Calculated properties

compound  symmetry  case  functional  result
cubic IrGe2  Fm-3m  (1 1 0) surface, 12.5 Å thick  HSE06  calculated band gap 0.00 eV
orthorhombic Ca2Pt2Sn  Immm  -  PET-MAD-S 1.6 (machine-learned potential)  formation energy -0.99 eV/atom
tetragonal TiNbAu  P4/nmm  point defect Au_Nb^{0}, 24-atom supercell  r2SCAN  mean outward shift of the defect site's first shell of neighbours 0.021 Å; largest shift of a host atom 0.067 Å
hexagonal Fe3Al2Si  P63/mmc  -  PBEsol  density of states within about 0.4 eV of the Fermi level 0.628 states/eV per atom; spin polarisation near the Fermi level -33.26 %; largest spin moment on one atom 1.479 μB
monoclinic ordered PbSr0.5Ca0.5Te2  P2/m  -  LDA  calculated band gap 1.38 eV
NiCu3  P4/mmm  (110) surface, 3.5 Å film  r2SCAN+rVV10  magnetic moment 0.16 μB/atom
monoclinic ordered Hg0.5Zn0.5S  Pm  -  r2SCAN  calculated widest gap near the Fermi level 0.755 eV; calculated gap between filled and empty levels 0.755 eV
orthorhombic LiCNS  Pnma  -  r2SCAN+D3(BJ)-ATM  calculated band gap 3.88 eV
cubic Mo3Sb  Pm-3n  -  PBEsol+DMFT  largest lasting moment of a d shell in the paramagnet 0.047 μB; largest instantaneous moment of a d shell 1.764 μB; mass enhancement of the quasiparticles 1.120
monoclinic MoReS3Se  P2/m  two-dimensional (2D) nanosheet, 2 ML  rVV10  work function 4.47 eV
trigonal Mg2Pd4In3  P-3m1  point defect Mg_Pd^{0} (8-fold site), 36 atoms per supercell, pure elements as reference  MACE-MPA-0 (machine-learned potential)  formation energy 1.13 eV
orthorhombic LaCo4Si  Cmmm  -  r2SCAN  density of states within about 0.4 eV of the Fermi level 1.212 states/eV per atom; spin polarisation near the Fermi level -59.04 %; largest spin moment on one atom 1.324 μB